First-principles data

SnScGeSbSe$_{5}$ in P3m1, no. 156
functional: DFT (r2SCAN)
mean electron mass: 0.61 m_e

Sn$_{3}$Ge$_{3}$Si$_{6}$N$_{16}$ in P1, no. 1, (010)-plane biaxial strain: -1.5%
functional: DFT (r2SCAN)
mean electron mass: 0.36 m_e

Al4P3As in P-4m2
functional: DFT (PBE)
mean electron mass: 0.32 m_e

BiPF$_{10}$ in P$\bar{1}$, no. 2
functional: PBE+D3(BJ)
mean electron mass: 1.69 m_e

TiZrHf$_{2}$O$_{8}$ in P$\bar{4}$m2, no. 115, pressurized to 6 GPa
functional: DFT (PBE)
remark: doubtful: the differences between the cells may be largely numerical noise or rounding
mean electron mass: 1.30 m_e

zircon-type scandium phosphate in I4$_{1}$/amd, no. 141, +1.5% uniaxial deformation along [110], cell otherwise fixed
functional: DFT (PBE)
remark: doubtful
mean electron mass: 2.65 m_e

AlIn$_{7}$P$_{7}$As in Pm, no. 6
functional: DFT (PBEsol)
mean electron mass: 0.05 m_e

Ba$_{2}$H$_{3}$NO$_{6}$ in P$\bar{6}$2m, no. 189
functional: DFT (r2SCAN)
remark: doubtful
mean electron mass: 3.60 m_e

Sc2InGaO6 in R3, +1.5% biaxial strain in the (0001) plane, other dimensions held
functional: PW91
mean electron mass: 0.42 m_e

Sb3AsSe3 in R3m, +2.4% uniaxial strain along [1-100]
functional: r2SCAN+rVV10
remark: doubtful
mean electron mass: 2.15 m_e

AlGa$_{3}$SbPAs$_{2}$ in Pm, no. 6, (001)-plane biaxial strain: +1.5%
functional: DFT (PBEsol)
remark: doubtful
mean electron mass: 0.14 m_e

Al$_{6}$Se$_{7}$ in P2$_{1}$/m, no. 11, cell parameters taken from In$_{6}$Se$_{7}$
functional: DFT (PBE)
mean electron mass: 0.36 m_e